Simulation summary

amorphous In-Ga-Zn oxide (In:Ga:Zn = 1:1:2), O atom (of those within 4 Å) whose 1s level changes most at an O vacancy (charge 0) by r2SCAN with half a core hole (remark: such values missed their lab check; a learned potential made the glass; some sites may ionize in a larger cell; some sites aren't minima in HSE06; some sites include a lasting rearrangement of the glass) → 1σ spread of the O K-edge absorption centroid over 32 sites 0.31 eV, O K-edge XAS centroid (528–548 eV, 1 eV broadening, calibrated to the measured ZnO peak), averaged over the 4 sites bonded to 2 Ga and 1 Zn 539.10 eV, O K-edge XAS centroid (528–548 eV, 1 eV broadening, calibrated to the measured ZnO peak), averaged over the 3 sites bonded to 1 Ga and 3 Zn 538.87 eV, O K-edge NEXAFS centroid position (528 to 548 eV, broadened by 1 eV, energy axis calibrated on the experimental ZnO peak, mean of the 3 absorbing sites with a first coordination shell of 1 In, 1 Ga and 1 Zn) 538.84 eV, O K-edge NEXAFS centroid position (528 to 548 eV, broadened by 1 eV, energy axis calibrated on the experimental ZnO peak, mean of the 7 absorbing sites with a first coordination shell of 1 In, 1 Ga and 2 Zn) 538.65 eV, O K-edge XAS centroid (528–548 eV, 1 eV broadening, calibrated to the measured ZnO peak), averaged over the 3 sites bonded to 1 In and 3 Zn 538.81 eV